| Compound | System | Functional | Remark | Result |
|---|---|---|---|---|
| HfO2/SiO2 (IL)/Si(001) | Si atom (bonded to 1 O at 1.66 Å and 3 Si at 2.33 to 2.43 Å; 5.1 Å from the defect's centre; 0.5 Å into the Si from the Si/SiO2 interface at the channel's upper face) at interstitial H (charge +1; 0.9 Å into the Si from the Si/SiO2 interface at the channel's upper face) in a stack | PBEsol ΔSCF on HSE06 geometries | atoms' shifts narrowly missed their lab check; one small model of the interface; a final state kept from drawing electrons into an empty level; the frozen core made Si's shifts 12% too large in test molecules | Si 2p binding energy minus its mean over interior atoms of the silicon without the defect 1.23 eV; initial-state (IS) core-level shift ΔE_IS of Si 2p, with the mean binding energy inside the defect-free silicon taken as zero 0.99 eV; screening contribution to the Si 2p binding-energy shift with respect to the average inside the silicon without the defect 0.24 eV |
| O vacancy in amorphous In–Ga–Zn–O with a cation ratio In:Ga:Zn of 1:4:1 | 174-atom supercell, sample 1 | r2SCAN + transition-state theory | a learned potential made the glass; not checked against measurements; corrected for the glass's own relaxation; a lower path may be missing | log10 of the defect diffusion coefficient in cm²/s at 100 °C, with the Fermi level at the CBM and trapping at charge 0 -30.7; log10 of the defect diffusion coefficient in cm²/s at 200 °C, with the Fermi level at the CBM and trapping at charge 0 -24.9; log10 of the defect diffusion coefficient in cm²/s at 300 °C, with the Fermi level at the CBM and trapping at charge 0 -21.1; log10 of the defect diffusion coefficient in cm²/s at 400 °C, with the Fermi level at the CBM and trapping at charge 0 -18.5 |
| the gas-phase ion-pair formation e⁻ + InCl(PH3) → In(PH3)⁺ + Cl⁻ + e⁻ | - | CCSD(T)//ωB97X-D3(BJ) | not checked against measurements | 0 K thermochemical limit for the reaction 6.12 eV |
| atomic Cl on Si-precovered Rh(211) (23.4 Si/nm²) | cell cross-section 1.07 nm^2 | r2SCAN+rVV10//rev-vdW-DF2 | the same calculation in rev-vdW-DF2 missed its lab check on clean surfaces; the surface itself rearranges; the layer rearranges into a lower form than its reference; an adsorbed state may be short-lived; the layer has a lower arrangement that the search missed; the slab's lower magnetic state isn't used | energy of adsorption (negative = exothermic) -3.37 eV; adsorption energy difference from the bare surface (positive if weaker) 0.67 eV |